{"formula": "Mo(110) surface with a 1/2 ML (2×1) oxygen overlayer in threefold sites", "case": "surface Mo atom (bonded to O and 10 Mo, and to S of the adsorbate; 1.1 Å below the adsorbate-free surface's top heavy atom) beside intact adsorbed H2S, coverage 0.89 × 10¹⁴ cm⁻²", "xc": "r2SCAN+rVV10", "remark": "at best metastable, as a reacted form is lower", "bond length Mo-O [Å]": 2.11, "shortest bond length Mo-Mo [Å]": 2.60, "longest bond length Mo-Mo [Å]": 3.23, "bond length Mo-S (to the adsorbate) [Å]": 2.63}